Within DFT (PBEsol), a Ga-for-Sn substitution (Ga_Sn) (4-fold site) in orthorhombic La2Cu4AlSn3 [C222] (1/9 substitution) is found to have a substitution energy of 0.11 eV.
The (110) facet of tetragonal CaRhP [I41md] (10.2 Å thick film) was studied in r2SCAN+SOC, where its density of states within about 0.2 eV of the Fermi level equals 0.374 states/eV per atom.
Within r2SCAN+SOC, the (001) facet of tetragonal Zr2N [I41/amd] (11.9 Å thick film) is found to have a work function of 3.23 eV.
The (001) facet of orthorhombic Ra2AuO3 [Immm] (6.7 Å thick film) was studied in HSE06 hybrid DFT, where its theoretical band gap equals 0.00 eV.
Within rev-vdW-DF2, the (0001) surface of Mg3Pd4Al2 [P-3m1] (8.4 Å film) is found to have a work function of 3.32 eV.
A Ba-for-Sr substitution (Ba_Sr) in tetragonal SrMg4Ge3 [P4/mmm] (1/4 substitution) was studied in DFT (PBEsol), where its substitution energy equals -0.24 eV.
A N-for-O substitution (N_O) (5-fold site) in 6H-Ba3SrTa2O9 (1/18 substitution) was studied in r2SCAN meta-GGA, where its lattice constant a equals 6.107 Å, its lattice constant c equals 15.42 Å, its mean distance from the doped site to its 2 nearest neighbours equals 2.182 Å and its change in volume per atom equals 0.429 %.
monoclinic Y4AlS6 [C2] was studied in r2SCAN meta-GGA, where its density of states within about 0.4 eV of the Fermi level equals 0.399 states/eV per atom and its energy of mixing from Al5S6 and Y5S6 in the C2/m structure equals 71.86 meV/atom.
TaNi7As2 [I4/mmm] was studied in MACE-MPA-0 (machine-learned potential), where its formation energy equals -0.26 eV/atom.
monoclinic V4Pd4Ag3Au [C2] was studied in DFT (PBEsol) (remark: doubtful), where its theoretical band gap equals 0.00 eV.
Within PBEsol0, a neutral O vacancy (V_O) (site 1 of 2) in orthorhombic RbCO2 [Pbam] (calculated in a cell of 32 atoms) is found to have a theoretical gap between filled and empty levels of 3.033 eV.
Within HSE06 hybrid DFT, trigonal ordered InSn0.5Si0.5O3 [P31m] is found to have an onset of strong absorption (10 per μm) of 4.531 eV, a reflectance at 589 nm of 8.865 %, a refractive index at 589 nm of 1.848, an extinction coefficient at 589 nm of 0.000, a refractive index at 193 nm of 1.913 and an extinction coefficient at 193 nm of 0.569.
The (0001) facet of trigonal TiTa6Nb2 [P-3m1] (17.0 Å thick film) was studied in DFT (PBEsol), where its work function equals 3.94 eV.
TiIrGe [P-62m] was studied in AM05 (remark: doubtful: it includes the strain energy of another functional's geometry), where its formation energy equals -0.74 eV/atom.
Within r2SCAN meta-GGA, a Ni-for-Co substitution (Ni_Co) in orthorhombic CoAsO4 [Pnc2] (1/4 substitution) is found to have a net spin moment of the cell of 1 μB and a largest spin moment on one atom of 1.088 μB.
orthorhombic Co7CuAg2 [Amm2] was studied in PBEsol+DMFT, where its largest lasting moment of a d shell in the paramagnet equals 1.170 μB, its largest instantaneous moment of a d shell equals 1.729 μB and its mass enhancement of the quasiparticles equals 2.834.